Computed values

harmonic transition-state theory on rev-vdW-DF2 run on formation of 2 H* from H₂* on Ru(10-15) carrying 2.4 EtCp groups/nm², 1.69 nm² cell (remark: this method missed its lab check on clean surfaces' barriers) finished: log10 of the backward rate constant in s⁻¹ (300 °C, per site at unit coverages) = 6.7, log10 of the reaction probability per collision from the gas (300 °C, if the layer doesn't block it) = -0.1
harmonic transition-state theory on r²SCAN+rVV10//rev-vdW-DF2 run on the reaction MoOF3* → MoOF2* + F* on Mo(111) (remark: the same calculation in rev-vdW-DF2 missed its lab check on barriers; no saddle was found on the path) finished: log10 of the backward rate constant in s⁻¹ (300 °C, per site at unit coverages) = 9.0
harmonic transition-state theory on RPBE//rev-vdW-DF2 run on reaction cyclo[CH2CH2CH2CH2CH2CH2]* → cyclo[CH2CH2CH2CH2CH2CH]* + H* on Si-terminated hexagonal MoSi2(10-11) finished: log10 of the backward rate constant in s⁻¹ (300 °C, per site at unit coverages) = -1.5, log10 of the reaction probability per collision from the gas (300 °C) = -20.3
harmonic transition-state theory on rev-vdW-DF2 run on the reaction SiBrCl* → SiBr* + Cl* on Si/Ti-terminated C54-TiSi2(131) (axes a < b < c) (remark: this method missed its lab check on barriers; a lower minimum than the products' lies just after the saddle) finished: log10 of the backward rate constant in s⁻¹ (300 °C, per site at unit coverages) = 13.1